DFT results

At the DFT (PBEsol) level, W substituting for Mo (next to 2 N) in Ta3Mo3CN3 [P4mm] (1 in 12) shows a substitutional energy of 0.3 eV.
At the DFT (r2SCAN) level, a neutral C vacancy (site 2 of 2) in Nb8RuAl3C4 [No. 44] (32-atom cell) shows an avg. 1NN radial relaxation around the defect (+ outward, − inward) of 0.006 angstrom and a maximum change in position of a host atom of 0.096 angstrom.
At the HISS level, a neutral O vacancy in RaPdO3 [No. 186] (30-atom cell) shows a computed max. energy gap near EF of 1.767 eV and a computed energy gap between occupied and unoccupied states of 1.767 eV.
At the rVV10 level, O substituting for S (site 1 of 2) in TaS2 [R-3m] (1 in 16) shows a substitutional energy of -1.8 eV.
At the DFT (PBEsol) level, Ba2PtNi [No. 160] shows a net magnetization of 0.0 μB/atom.
At the DFT (r2SCAN) level, Cd3Hg2SeTe4(11-20) [No. 160] (9.1 Å film) shows an E_vac − E_VBM of 5.4 eV.
According to DFT (r2SCAN), Ge substituting for B (site 2 of 2) in Al2B3N5 [Imm2] (1 in 15) has a substitutional energy of 4.6 eV.
At the DFT (r2SCAN) level, the (001) surface of YNi4Sn6 [I-42m] (9.3 Å film) shows an electronic DOS in a window of about ±0.2 eV centered on the Fermi energy of 0.565 states/eV per atom.